Simulation summary

[r²SCAN] rhombohedral Rb2ScInBr6 (R-3, No. 148), neutral rubidium vacancy, 30-atom supercell: net spin magnetisation per cell = 1 Bohr magnetons, maximum spin magnetic moment on a single atom = 0.357 Bohr magnetons